Computed values

Calculations on SnPb5C4Ge2 in P3m1, trigonal with DFT (PBEsol) yield a volume of 21 Å³ per atom.